Calculated properties

LDA gives Zn2SnSiO6 [R3] a hole eff. mass (directional harmonic avg.) of 2.485 m0. PET-MAD-S 1.6 (machine-learned potential) gives Ga3Al5N7As [No. 156] a frequency of the lowest Γ-point optical mode (negative values denote imaginary frequencies) of 26.37 cm-1. WC gives YGe2 [No. 141] a density of electronic states g(E) within roughly 0.2 eV on either side of the Fermi level of 0.344 states/eV per atom. SG4 predicts that ψ-Au3In2 has an atomic volume of 21 Å³/atom. r2SCAN predicts that U2N2Te [No. 164] has a density of electronic states g(E) within roughly 0.2 eV on either side of the Fermi level of 0.832 states/eV per atom, a spin polarisation near the Fermi level of 99.98 % and a largest atomic spin magnetic moment of 1.612 μB. MACE-MPA-0+D3(BJ) (machine-learned potential) gives CaY2ZrO6 [No. 146] an atomic volume of 14 Å³/atom. r2SCAN+D3(BJ) gives Sb2Te3 [R-3m] (+1.5% biaxial strain in the (10-10) plane, other dimensions held) a density of electronic states g(E) within roughly 0.2 eV on either side of the Fermi level of 0.271 states/eV per atom, a strain-induced change in total energy of 3.333 meV/atom and an average in-plane normal stress (+ tensile, − compressive) of 1.129 GPa. HSE06 gives silver aluminum sulfide (AgAlS2) [No. 33] (+1.5% uniaxial deformation along [001]) a computed minimum vertical band gap of 3.247 eV, a strain-induced change in total energy of 1.308 meV/atom and a uniaxial tensile stress (negative in compression) of 1.319 GPa. When unstrained AgAlS2 (chalcopyrite, I-42d) is measured, the band gap is 3.13 eV.